Simulation summary

Q: What does DD-r²SCANH give for rhombohedral BIrO₃ in R-3c?
A: The calculated minimum direct band gap is 3.511 eV.